{"formula": "rutile-phase TiO2", "case": "(001) film strained to 50% of the lattice mismatch with RuO2, space group P42/mnm, ideal rutile axes with a ≤ b", "xc": "DFT-PBEsol", "remark": "the same calculation in PBEsol on the r2SCAN+rVV10 structure missed its lab check", "optical relative permittivity parallel to a": 7.50, "high-frequency relative permittivity ε∞ in the b direction": 7.50, "high-frequency relative permittivity parallel to the c axis": 8.76}
{"formula": "H-covered Si(001)-2×1 with unrebonded SB steps", "case": "reaction H* + H* → H2(g) (recombinative desorption) at two neighbouring atoms of a step's edge (Ge-H and Ge-H), 4.73 nm² cell", "xc": "r²SCAN+rVV10", "remark": "a state with two lone dangling bonds may have a lower, spin-polarized form; its electronic state is in doubt", "ΔE_ZPE of the reaction, with the products at infinite separation [eV]": -0.14}
{"formula": "an isolated pair of neutral Mg and Bi atoms", "case": "lowest electronic state found, relative to the separate atoms", "xc": "scalar-relativistic ωB97M-V", "remark": "not checked against measurements; lacks spin-orbit coupling, which matters here", "interatomic potential at 1 Å [eV]": 132.3, "interatomic potential at 1.1 Å [eV]": 86.29, "interatomic potential at 1.2 Å [eV]": 57.65, "interatomic potential at 1.3 Å [eV]": 39.41, "interatomic potential at 1.4 Å [eV]": 27.43, "interatomic potential at 1.5 Å [eV]": 19.22}
{"formula": "diamond-cubic germanium", "sg": "Fd-3m", "case": "substitutional Sn dopant next to a H interstitial, spin magnetic moments of 1 and 0 μB in charge states 0 and -1, respectively", "xc": "DD-r²SCAN", "remark": "one charge is never the lowest (negative U)", "acceptor ionization energy (-/0) [eV]": 0.23, "transition level ε(-/0) measured down from the CBM [eV]": 0.48}